{"compound": "hexagonal La2P7Ru12", "space_group": "P-6", "method": "r²SCAN", "plasma frequency [eV]": 1.94, "rms Fermi velocity [×10⁵ m/s]": 2.22, "resistivity times mean free path [×10⁻¹⁶ Ω m²]": 31.6, "lowest plasma frequency [eV]": 1.29, "highest plasma frequency [eV]": 2.83, "resistivity times mean free path along best axis [×10⁻¹⁶ Ω m²]": 16.0}
{"compound": "orthorhombic NbNiPt2", "space_group": "Pmmn", "method": "r²SCAN", "plasma frequency [eV]": 3.89, "rms Fermi velocity [×10⁵ m/s]": 4.15, "resistivity times mean free path [×10⁻¹⁶ Ω m²]": 14.9, "lowest plasma frequency [eV]": 2.80, "highest plasma frequency [eV]": 4.57, "resistivity times mean free path along best axis [×10⁻¹⁶ Ω m²]": 10.9}
{"compound": "orthorhombic CeSi5", "space_group": "Immm", "method": "r²SCAN", "plasma frequency [eV]": 5.11, "rms Fermi velocity [×10⁵ m/s]": 5.79, "resistivity times mean free path [×10⁻¹⁶ Ω m²]": 12.4, "lowest plasma frequency [eV]": 3.89, "highest plasma frequency [eV]": 5.64, "resistivity times mean free path along best axis [×10⁻¹⁶ Ω m²]": 10.6}
{"compound": "tetragonal P2Pd4SnSr", "space_group": "P4/mmm", "method": "r²SCAN", "plasma frequency [eV]": 4.72, "rms Fermi velocity [×10⁵ m/s]": 6.26, "resistivity times mean free path [×10⁻¹⁶ Ω m²]": 14.1, "lowest plasma frequency [eV]": 3.99, "highest plasma frequency [eV]": 5.05, "resistivity times mean free path along best axis [×10⁻¹⁶ Ω m²]": 12.3}